Calculations on Hg on C's site in C in Fd-3m (charge -1, spin 1/2, about C3v symmetry, nucleus: C with 4 C at 1.49 to 1.57 Å, 1.49 Å from the atom with the most spin, mean of 3 alike) with DFT-HSE06 yield an A_iso(¹³C) of -19.8 MHz, a b(¹³C) (where A∥ = a + 2b) of -0.78 MHz, a spin density integrated over the atom's Voronoi cell of -0.003 electrons, an integrated s spin density inside the atomic PAW sphere of -0.003 electrons and a N_p↑ − N_p↓ in the atom's PAW sphere of -0.011 electrons.